Computed values

## interstitial B at the (101)[010] symmetric tilt grain boundary in θ-CuAl2, 1.08 solute atoms per nm²
r2SCAN meta-GGA results
remark: a lower structure of the clean boundary exists
d_min(B-Al): 2.14 Å
d_min(B-Cu): 2.22 Å
additional expansion perpendicular to the boundary plane vs. the clean boundary: 0.05 Å